First-principles data

* FrFeVF6 in Imma: r2SCAN+U cell volume per atom 16 Å³ per atom